First-principles data

Calculations on Li2GeS3 (Cc) (+1.12% shear strain between [001] and [010]) with PBE+D3(BJ) yield a hole effective mass mh* harmonically averaged over directions of 0.833 m_0.
With PBE+D3(BJ), we obtain for monoclinic Al2 B3 Ga1 N6 (Cm) (+0.75% uniaxial strain along [010]) (remark: doubtful) a hole effective mass mh* harmonically averaged over directions of 0.813 m_0.
Calculations on Sr2ZrHfO6 (Amm2) with DFT-LDA (remark: doubtful) yield a hole effective mass mh* harmonically averaged over directions of 1.317 m_0.
With DFT (PBEsol), we obtain for monoclinic Mg4 O7 Zn3 (Cm) (+3% uniaxial strain along [001]) (remark: doubtful) a hole effective mass mh* harmonically averaged over directions of 1.095 m_0.
With DFT (PBEsol), we obtain for Ruddlesden-Popper distrontium stannate (I4/mmm) (+1.6% biaxial strain in the (110) plane) (remark: doubtful) a hole effective mass mh* harmonically averaged over directions of 1.362 m_0.
Calculations on monoclinic Nb1 O10 Ta1 V2 (Pm) with vdW-DF-C09 yield a hole effective mass mh* harmonically averaged over directions of 2.101 m_0.
With DFT-LDA, we obtain for trigonal O9 Sr3 Ti2 Zr1 (P-3m1) (+3% uniaxial strain along [0001]) a hole effective mass mh* harmonically averaged over directions of 1.165 m_0, a total energy per atom referenced to zero strain of 7.454 meV/atom and an applied uniaxial stress (σ > 0 for tension) of 6.564 GPa.
With PBE+D3, we obtain for Be3ZnS3Se (R3m) a hole effective mass mh* harmonically averaged over directions of 0.442 m_0.